{"compound": "film of CsCl-type TmTl (110) on cubic LiCl (100)", "method": "r²SCAN+rVV10 with HSE06 band edges", "remark": "this method failed a lab check: a barrier's change between two metals on one substrate; 4f levels left out", "barrier height ΦBn [eV]": 2.43, "barrier height ΦBp [eV]": 5.46}
{"compound": "Hf6CoSb2(10-10) surface", "space_group": "P-62m, no. 189", "system": "non-spin-polarized", "method": "DFT-r2SCAN", "work function [eV]": 4.10}
{"compound": "Ca2N contact to GeSe monolayer", "method": "r²SCAN+rVV10 with HSE06 band edges", "remark": "the sheet didn't stay whole; this method failed a lab check: a barrier's change between two contacts, against spectra", "barrier height ΦBn [eV]": 0.799, "barrier height ΦBp [eV]": 1.07}
{"compound": "Si (111)/Rh2Si interface", "method": "DFT-r2SCAN", "γ_int [J/m²]": 0.288}
{"compound": "CdAs2", "space_group": "I4122, no. 98", "method": "HSE06 with spin-orbit coupling where it matters, averaged at 300 K, over all directions", "HSE06 mean hole effective mass mh* [m_0]": 0.49, "lab value": "hole mass = 0.094 m_e (tetragonal, single crystal, longitudinal, cyclotron resonance)"}
{"compound": "cubic Nb3Sn (110) on a cubic ZnS (110) substrate", "method": "r²SCAN+rVV10", "shortest nearest-neighbour distance across the interface [Å]": 2.44, "interfacial dipole shift [eV]": -0.723}
{"compound": "orthorhombic AlInN2 (010) [wurtzite (10-10)] on an orthorhombic AlGaN2 (100) [wurtzite (11-20)] substrate", "method": "r²SCAN+rVV10", "ideal work of separation (W_sep) [J/m²]": 1.84, "shortest nearest-neighbour distance across the interface [Å]": 1.60, "interfacial dipole shift [eV]": 0.106}
{"compound": "film of body-centered tetragonal In (101) on rock-salt LiF (100)", "method": "r²SCAN+rVV10 with HSE06 band edges", "remark": "this method failed a lab check: a barrier's change between two metals on one substrate", "barrier height ΦBn [eV]": 5.96, "barrier height ΦBp [eV]": 5.89}